First-principles data

revTPSS predicts that orthorhombic Ba2 In2 Se5 [Pbca] has a theoretical direct gap Eg^dir of 1.60 eV.

r2SCAN meta-GGA gives rhombohedral Ir3 La1 [R-3m] a magnetic moment per atom of 0.0 μ_B/atom.